free-standing HfO$_{2}$ slab (parent phase: non-polar orthorhombic Pbcn, orientation: (111), cation layers: 5), indexed on a 4.9 × 5.7 × 5.2 Å cell, at -3% biaxial strain, bare / r²SCAN+rVV10 (remark: not checked against measurements; the film left that phase as it relaxed, and what it became depends on the search) / mean surface M–(μ_2-O) bond distance 2.00 Å / ⟨q$_{Bader}$⟩ of surface O_2c -1.27 e / mean surface M–(μ_3-O) bond distance 2.14 Å / ⟨q$_{Bader}$⟩ of surface O_3c -1.34 e / mean surface M–(μ_4-O) bond distance 2.21 Å / ⟨q$_{Bader}$⟩ of surface O_4c -1.34 e
freestanding (112)-oriented tetragonal ZrO$_{2}$ (P42/nmc) thin film with a thickness of 12 cation layers, indexed on a 3.6 × 3.6 × 5.2 Å cell, bare / r²SCAN+rVV10 (remark: not checked against measurements) / mean surface M–(μ_2-O) bond distance 2.04 Å / ⟨q$_{Bader}$⟩ of surface O_2c -1.26 e / mean surface M–(μ_3-O) bond distance 2.13 Å / ⟨q$_{Bader}$⟩ of surface O_3c -1.32 e
isolated slab with 2 metal-atom layers built from bulk ferroelectric Pca21 Hf$_{0.5}$Zr$_{0.5}$O$_{2}$ in the (010) orientation, polar axis c, Hf and Zr in alternate planes, bare / r²SCAN+rVV10 (remark: not checked against measurements; the film left that phase as it relaxed, and what it became depends on the search) / mean surface M–(μ_2-O) bond distance 1.96 Å / ⟨q$_{Bader}$⟩ of surface O_2c -1.20 e / mean surface M–(μ_4-O) bond distance 2.19 Å / ⟨q$_{Bader}$⟩ of surface O_4c -1.36 e